Computed values

- Pt4S3Se2Te3 (P3m1): PBE+D3(BJ) volume 20.6 A^3/atom